bixbyite yttrium oxide, zirconium substitutional on yttrium (ZrY), S = 1/2 center of charge 0 and roughly C3 symmetry, on the Y site coordinated by 6 O at 2.28 Å on average | DD-PBE0 on HSE06 geometries | total spin population on the O atoms: 0.35 electrons | total spin population on the Y atoms: 0.17 electrons | total spin population on the Zr atoms: 0.47 electrons
wurtzite zinc oxide in P6₃mc, No. 186, osmium substitutional on zinc (OsZn), charge state +3, total spin 1/2, point group approx. Cs | DFT-HSE06 | total spin population on the O atoms: 0.27 electrons | total spin population on the Os atoms: 0.70 electrons | total spin population on the Zn atoms: 0.03 electrons
tetragonal SrTiO3 in I4/mcm, Pd on Ti's site, charge -2, spin 1, about Ci symmetry | DD-PBE0 on HSE06 geometries (remark: some of the distortion may be the host's own) | total spin population on the O atoms: 0.50 electrons | total spin population on the Pd atoms: 1.34 electrons | total spin population on the Sr atoms: -0.01 electrons | total spin population on the Ti atoms: 0.17 electrons
cassiterite (tin dioxide), rhenium incorporated on the tin sublattice, charge +2, spin 1/2, about D2h symmetry | r²SCAN on HSE06 geometries | total spin population on the O atoms: 0.19 electrons | total spin population on the Re atoms: 0.74 electrons | total spin population on the Sn atoms: 0.07 electrons